| Crystal | Case | Functional | Remark | Result |
|---|---|---|---|---|
| SiH2I2* → SiHI2* + H* on NiSi(111) (Ni/Si-terminated) with 1.3 nm⁻² of preadsorbed N,N'-diisopropylacetamidinate | 1.54 nm² cell, iPr-amd: N,N'-diisopropylacetamidinate | harmonic transition-state theory on rev-vdW-DF2 | this method missed its lab check on clean surfaces' barriers; an adsorbed state may be short-lived | log10 of the forward rate constant in s⁻¹ at 200 °C 11.3; log10 of the forward rate constant in s⁻¹ at 300 °C 11.4; log10 of the forward rate constant in s⁻¹ at 400 °C 11.5 |
| zinc blende Al0.67Sc0.33N with C on 4.17% of the anion sites and O on 4.17% of the anion sites | relaxed lattice parameters and positions (zero stress), one Al32Sc16C2N44O2 SQS, no configurational averaging | r2SCAN+rVV10 | - | mean Al charge state from Bader partitioning, positive for electron loss 2.48 e; mean Sc charge state from Bader partitioning, positive for electron loss 1.88 e; mean N charge state from Bader partitioning, positive for electron loss -2.27 e; mean C charge state from Bader partitioning, positive for electron loss -3.02 e; mean O charge state from Bader partitioning, positive for electron loss -1.53 e |